Calculated properties

## interstitial H near the interface of monoclinic HfO2(001) on amorphous SiO2, 3.4 Å into the amorphous SiO2 from interface 2, bonded to 1 O at charge +1, bonded to 1 Si at charge -1
HSE results
remark: one site in one model; its depth differs with its charge; this method missed its lab check
ε(+1/-1) − E<sub>VBM</sub> (monoclinic HfO<sub>2</sub>): 4.08 eV
(+1/-1) CTL below the CBM of m-HfO<sub>2</sub>: 1.60 eV
trap energy E<sub>T</sub> − E<sub>V</sub> for the +1/-1 transition, with respect to the a-SiO<sub>2</sub> valence band: 4.69 eV
trap depth below the conduction band of amorphous SiO<sub>2</sub>, +1/-1 transition: 2.78 eV